DFT results

SiMe3Cl adsorbed on bare rutile GeO2(110) (coverage 0.93 per nm², reacted: split into SiC3H9 (on O) and Cl (on Ge), 1 Si-Cl bond opened) was studied in r2SCAN+rVV10 (remark: not checked against measurements; depends on the slab's thickness; other products may be lower), where its adsorption energy with surface reaction, referenced to the gas-phase molecule (exothermic negative) equals -1.94 eV.

Re on Si's site in 4H-SiC (P63mc) (4H polytype, charge 0, spin 1/2, on the hexagonal site of Si, about Cs symmetry, nucleus: Si with 4 C at 1.88 to 1.90 Å, 3.1 Å from the atom with the most spin, mean of 2 alike) was studied in DD-PBE0 on HSE06 geometries (remark: a mean over unlike nuclei or directions; the isotropic part lacks core polarization), where its A$_{iso}$(²⁹Si) equals -45.1 MHz and its ²⁹Si anisotropic HFCC A$_{aniso}$ (A∥ = A$_{iso}$ + 2A_aniso) equals -3.81 MHz.